Computed values

H2(H3SiO)Si-OSiH3 by OrbMol (a learned potential, on PBE0 structures) → Si-O bond energy 5.828 eV, reaction energy with a CF radical -1.626 eV
F2(H3SiO)Si–OH by B3LYP-D4 (PySCF) → Si-O bond energy 5.727 eV, reaction energy with an F atom -1.121 eV
H2FSi-OH by CCSD(T) at the basis limit → Si-O bond energy 5.777 eV, reaction energy with an F atom -1.173 eV, reaction energy with a CF radical -2.199 eV